Cl absorbed interstitially just under the Si-terminated TaSi2(10-12) surface, 1.0 Cl nm⁻², minimum-energy subsurface site no deeper than 2.15 Å by rev-vdW-DF2 (remark: a host atom moved far off its site; metastable, as a structure with a displaced host atom lies over 1 eV lower) → lowest of three vibrational eigenfrequencies with only the Cl atom free to move 147 cm-1, Cl vibrational frequency (second highest of three modes, frozen lattice) 315 cm-1, vibrational wavenumber of Cl in the frozen host (highest of its three modes) 423 cm-1
subsurface interstitial Cl under the Si-terminated Mo3Si(110) surface, 1.5 Cl atoms/nm², most stable site 2.15 to 4.3 Å deep by rev-vdW-DF2 → lowest of three vibrational eigenfrequencies with only the Cl atom free to move 245 cm-1, Cl vibrational frequency (second highest of three modes, frozen lattice) 357 cm-1, vibrational wavenumber of Cl in the frozen host (highest of its three modes) 433 cm-1